When K6Na15Tl18H in Pm-3 is calculated with r²SCAN, the hydrogen 1s occupation number per atom is 0.8 and the centre of gravity of the occupied H 1s states with respect to the top of the valence band is -4.82 eV.
We ran r2SCAN+rVV10 on HgSb2I6 in P-31m and found that its unsigned quadrupole coupling constant (QCC) of I is 749 MHz and its maximum iodine nuclear quadrupole resonance (NQR) frequency is 224 MHz.
When Cr3FeAl2 in P4mm is calculated with r²SCAN, the 450 nm reflectance is 51 %, the 550 nm reflectance is 51 %, the 633 nm reflectance is 51 % and the 650 nm reflectance is 50 %.
When LaNi2Zn5 in Immm is calculated with r²SCAN, the shear elastic modulus is 28.8 GPa, the tensile modulus is 77.8 GPa, the Poisson's ratio ν is 0.35, the crystallographic density Dx is 7.45 g/cm3, the bulk modulus is 84.6 GPa and the universal anisotropic index is 0.90.
We ran r²SCAN on MgAg6Al2 in C2/c and found that its silver 4d occupation number per atom is 9.8, its band center ε_4d − EF of occupied Ag states is -5.52 eV, its aluminum 3p occupation number per atom is 2.7 and its band center ε_3p − EF of occupied Al states is -3.68 eV.
When La5Ti4O15 in P21/c is calculated with HSE, the theoretical lowest direct bandgap is 0.53 eV.
We ran r²SCAN on Mg2Ir5B2P in P4/mbm and found that its CIE 1976 lightness is 73, its CIELAB red-green coordinate a* is 0.00, its b* value is -2 and its C* is 2.
We ran r²SCAN on NiCu in Cmmm and found that its bare Drude plasma energy is 5.71 eV, its lowest bare plasma energy over all polarisations is 5.36 eV, its quasi-static Q_LSPR (−ε1/ε2) at 633 nm is 0.60, its solar-weighted absorptance of an optically thick sample is 31 %, its visible transmittance T_vis at a film thickness of 10 nm is 26 % and its bandwidth of hyperbolic dispersion is 0.00 eV.
When Zr6Sn2C in Fm-3m is calculated with r²SCAN, the Zr 4d PDOS at EF (states/eV/Zr atom) is 0.46, the Sn 5s PDOS at EF (states/eV/Sn atom) is 0.001, the Sn 5p PDOS at EF (states/eV/Sn atom) is 0.017 and the C 2p PDOS at EF (states/eV/C atom) is 0.073.
When Sc4AsTe2Se in P2/m is calculated with r²SCAN, the Sc 3d PDOS at EF (states/eV/Sc atom) is 0.86, the As 4s PDOS at EF (states/eV/As atom) is 0.005, the As 4p PDOS at EF (states/eV/As atom) is 0.041, the Te 5s PDOS at EF (states/eV/Te atom) is 0.004, the Te 5p PDOS at EF (states/eV/Te atom) is 0.071 and the Se 4p PDOS at EF (states/eV/Se atom) is 0.035.
When V3C2 in Cmcm is calculated with r²SCAN, the real part of the dielectric constant at a wavelength of 633 nm is 0.94 and the imaginary dielectric function ε2(633 nm) is 24.
When InUF6 in Fm-3m is calculated with HSE, the theoretical band-gap energy is 3.1 eV.
We ran r²SCAN on Ba2AuGe3 in Fmmm and found that its electronic DOS at the Fermi energy is 0.14 per eV per atom.
When BaPd2InGa in P4/nmm is calculated with r²SCAN, the unscreened plasma frequency is 3.99 eV, the root-mean-square Fermi velocity is 5.07 ×10⁵ m/s, the figure of merit ρ0λ is 17.1 ×10⁻¹⁶ Ω m², the minimum unscreened plasma frequency is 2.72 eV, the maximum Drude plasma frequency is 4.49 eV and the ρλ along the most favorable axis is 13.6 ×10⁻¹⁶ Ω m².
We ran r2SCAN+rVV10 on MnIn2SbSe6 in C2/c and found that its DOS at EF with SOC is 0.31 per eV per atom.
When ScPdPt in Cmcm is calculated with r²SCAN, the E_form is -1.0 eV per atom.
When Ag3Au4Sn in I4/mmm is calculated with r²SCAN, the 450 nm reflectance is 63 %, the 550 nm reflectance is 75 %, the 633 nm reflectance is 77 % and the 650 nm reflectance is 78 %.
When ordered MgIn4.5Ga0.5 in P4/mmm is calculated with r²SCAN, the C11 is 56.1 GPa, the C12 is 37.4 GPa, the C13 is 41.4 GPa, the C33 is 51.1 GPa, the C44 is 6.1 GPa and the C66 is 9.0 GPa.
When KLiAgBr3 in P21/m is calculated with r2SCAN+rVV10, the Li–Br nearest-neighbor distance is 2.52 Å, the Ag–Br nearest-neighbor distance is 2.76 Å and the K–Br nearest-neighbor distance is 3.25 Å.
We ran r2SCAN+rVV10 on C10H16Li4N2O10 in P-1 and found that its C11 is 64.2 GPa, its C12 is 22.0 GPa, its C13 is 17.7 GPa, its C22 is 39.0 GPa, its C23 is 13.4 GPa and its C33 is 34.1 GPa.
When La6Au3N2 in I4/mmm is calculated with r²SCAN, the La–N nearest-neighbor distance is 2.28 Å and the La–Au nearest-neighbor distance is 3.08 Å.
We ran r²SCAN on Ag2Au4Sn3 in C2/m and found that its zz component of the Ag electric-field-gradient tensor in its principal axis system is 4.97 ×10²¹ V/m² and its Ag-site field-gradient asymmetry parameter is 0.02.
When CaPt2Zn in R-3m is calculated with r²SCAN, the theoretical Eg (with SOC) is 0.00 eV.
We ran r²SCAN on SrPdPtO6 in P312 and found that its energy above the hull (EAH) is 82 meV atom⁻¹, its E_coh per atom is 4.24 eV per atom, its crystallographic density Dx is 6.39 g/cm3 and its formation energy per atom including spin-orbit coupling is -1.077 eV per atom.